Q: What does DFT-r2SCAN give for Sr₃Sc₂O₅Se (No. 123)?
A: The shortest Sc–O bond length is 1.97 Å, the shortest Sr–O bond length is 2.53 Å and the shortest Sr–Se bond length is 3.37 Å.

Q: What does r²SCAN+rVV10 give for C₄H₅FO₂ (No. 14)?
A: The shortest H–O bond length is 0.99 Å, the shortest C–H bond length is 1.08 Å, the shortest C–O bond length is 1.21 Å and the shortest C–F bond length is 1.37 Å.